Within DFT (PBEsol), the (100) facet of tetragonal intermetallic MgScHf (P4/nmm) (t_film = 11.1 Å) is found to have a γ_surf of 1.43 J m⁻². Within HISS, the (110) facet of orthorhombic Ba2CdAsBi (Cmc21) (t_film = 9.1 Å) is found to have an ionization potential of 2.90 eV. Al replacing Zn in tetragonal zinc manganese telluride ZnMn2Te4 (I41/amd) (1 in every 4 substituted) was studied in r2SCAN meta-GGA, where its a equals 8.153 angstrom, its c equals 11.65 angstrom, its mean distance between the dopant and its 4 nearest neighbours equals 2.638 angstrom and its atomic volume change ΔΩ/Ω_0 equals 0.928 %. Within DFT (PBEsol), the (110) facet of rutile vanadium dioxide (P42/mnm) (t_film = 9.6 Å) is found to have a γ_surf of 0.57 J m⁻². The (10-10) surface of FeAl6Ge2 (P-62m) (17.5 Å film) was studied in WC (remark: doubtful: it includes the strain energy of another functional's geometry), where its γ_surf equals 0.84 J m⁻². Na replacing Sr in orthorhombic distrontium cerate (Sr2CeO4) (Pbam) (1 in every 8 substituted) was studied in HSE06 hybrid DFT, where its net spin magnetization integrated over the cell equals 0.993 μ_B. A neutral Al-on-Fe antisite in FePd6Al (P4/mmm) (32-atom cell) was studied in SCAN+rVV10, where its average DOS within approximately ±0.4 eV of the Fermi level equals 0.687 states/eV per atom, its spin polarization near E_F equals -13.98 %, its net spin magnetization integrated over the cell equals 14.74 μ_B and its maximum site-projected spin moment equals 3.537 μ_B. A 2D form of trigonal lithium rhenium bromide Li2ReBr6 (P-31m) (1-layer-thick film) was studied in r2SCAN+rVV10 (remark: not the ground state), where its energy of cleavage equals 0.19 J m⁻².